Simulation summary

formula, system, functional, remark, result
initially clean TiN(100) with 5.6 Cl atoms added per nm², "recoil ejection of Cl from the surface, 4.23 eV primary knock-on atom Cl in the topmost position, 1 Cl–Ti bond to the slab, directed along the normal toward vacuum, 0.71 nm² cell, 0 K, one simulation", r2SCAN molecular dynamics, -, vertical rise Δz of Cl at 12.9 fs 0.59 Å; vertical rise Δz of Cl at 24.48 fs 1.03 Å; vertical rise Δz of Cl at 40.99 fs 1.54 Å; vertical rise Δz of Cl at 60.64 fs 2.00 Å; vertical rise Δz of Cl at 88.71 fs 2.55 Å
Si(111) surface capped with one H per outermost atom and then modified by adding HCl at an areal density of 2.6 nm⁻², "recoil ejection of Cl from the surface, 3.997 eV primary knock-on atom Cl in the topmost position, 1 Cl–Si bond to the slab, directed along the normal toward vacuum, 1.15 nm² cell, 0 K, one simulation", r2SCAN molecular dynamics, -, vertical rise Δz of Cl at 281.07 fs 3.52 Å
clean Ru(0001) surface after addition of 5.3 Cl/nm², "recoil ejection of Cl from the surface, 4.096 eV Cl recoil perpendicular to and away from the surface, outermost site, 3 Cl–Ru surface bonds, cell area 0.76 nm², 0 K, one run", r2SCAN molecular dynamics, -, vertical rise Δz of Cl at 12.92 fs 0.59 Å; vertical rise Δz of Cl at 24.19 fs 1.03 Å; vertical rise Δz of Cl at 40.5 fs 1.56 Å; vertical rise Δz of Cl at 57.36 fs 2.00 Å; vertical rise Δz of Cl at 82.33 fs 2.53 Å
clean W(110) surface after addition of 1.2 Cl/nm², "recoil ejection of Cl from the surface, 4.43 eV Cl recoil perpendicular to and away from the surface, outermost site, 3 Cl–W surface bonds, cell area 0.85 nm², 0 K, one run", r2SCAN molecular dynamics, -, vertical rise Δz of Cl at 10.55 fs 0.50 Å; vertical rise Δz of Cl at 23.26 fs 1.04 Å; vertical rise Δz of Cl at 38.57 fs 1.57 Å; vertical rise Δz of Cl at 54.12 fs 2.01 Å; vertical rise Δz of Cl at 77.09 fs 2.54 Å; vertical rise Δz of Cl at 103.72 fs 3.05 Å
(2×1)-reconstructed Si₀.₅Ge₀.₅(100) surface with every dimer atom capped by a single Cl, "recoil ejection of Cl from the surface, kick 25° from the outward normal at a random open azimuth to the Cl atom, which has 1 Cl-Ge bond to the surface and is outermost, 1.22 nm² cell at 0 K, one trajectory after a recoil of 4.577 eV", r2SCAN molecular dynamics, -, vertical rise Δz of Cl at 12.35 fs 0.53 Å; vertical rise Δz of Cl at 27.36 fs 1.06 Å; vertical rise Δz of Cl at 45.75 fs 1.54 Å; vertical rise Δz of Cl at 72.04 fs 2.03 Å; vertical rise Δz of Cl at 102.73 fs 2.50 Å; vertical rise Δz of Cl at 142.47 fs 3.04 Å
"Ge(111), with one Cl on each top Ge atom", "recoil ejection of Cl from the surface, kick along the outward normal to the Cl atom, which has 1 Cl-Ge bond to the surface and is outermost, 1.25 nm² cell at 0 K, one trajectory after a recoil of 3.943 eV", r2SCAN molecular dynamics, -, vertical rise Δz of Cl at 13.38 fs 0.58 Å; vertical rise Δz of Cl at 25.88 fs 1.02 Å; vertical rise Δz of Cl at 45.57 fs 1.55 Å; vertical rise Δz of Cl at 71.47 fs 2.05 Å; vertical rise Δz of Cl at 102.73 fs 2.54 Å
"hydroxylated monoclinic HfO2(-111), with 2.3 terminal OH and 2.3 bridging OH per nm², then modified (OH replaced by Cl: 0.8 per nm²)", "recoil ejection of Cl from the surface, 6.254 eV Cl recoil perpendicular to and away from the surface, outermost site, 3 Cl–Hf surface bonds, cell area 1.31 nm², 0 K, one run", r2SCAN molecular dynamics, the fragment may still share charge with the slab where its flight was stopped, vertical rise Δz of Cl at 8.8 fs 0.51 Å; vertical rise Δz of Cl at 19.3 fs 1.07 Å; vertical rise Δz of Cl at 28.3 fs 1.52 Å; vertical rise Δz of Cl at 38.8 fs 2.01 Å; vertical rise Δz of Cl at 50.8 fs 2.54 Å